DFT results

Ba6AsS2I3 (C2/m) | r2SCAN+rVV10 | resistivity times mean free path along worst axis 39.6 ×10⁻¹⁶ Ω m²